DFT results

| formula | symmetry | theory | remark | heat of formation [eV atom⁻¹] |
|---|---|---|---|---|
| ScYC3N6 | #8 | BLYP | - | -0.8 |
| NiCeSi | #109 | OFR2 | doubtful: it includes the strain energy of another functional's geometry | -0.7 |
| TlAg7 | #225 | DFT (PBEsol) | - | 0.0 |
| Sr4N2FI | #166 | PET-MAD-S 1.6 (machine-learned potential) | - | -1.7 |
| PbNi2Br6 | P-31m | SCAN | doubtful: it includes the strain energy of another functional's geometry | -0.9 |
| CoPd6Si7 | #123 | DFT (r2SCAN) | doubtful: it includes the strain energy of another functional's geometry | -0.2 |
| LuGaO3 | #10 | DFT (PBEsol) | - | -2.5 |
| Sn2CdZnO6 | #146 | DFT (PBEsol) | - | -1.6 |
| Ta3MoC4 | R-3m | r2SCAN+SOC | - | -0.5 |
| Pt3TeSSe4 | P3m1 | DFT (LDA) | doubtful: it relaxed to a cell whose proportions differ from the given one's by over 8% | -0.4 |
| Al2ZnMgIr4 | #139 | SCAN | doubtful: it includes the strain energy of another functional's geometry | -0.8 |
| Ru4TiGe3 | #47 | DFT (r2SCAN) | - | -0.4 |